Computed values

At the r2SCAN level, tetragonal titanium niobium antimonide Ti5NbSb2 in #115 shows a normalized volume derivative of the magnetic moment, (V/M)(dM/dV) of 1.49 and a bulk modulus (K) of 128 GPa.
According to r2SCAN+rVV10, rhombohedral thallium holmium selenide TlHoSe2 in #166 has a mean atomic volume of 28.1 Å3/atom.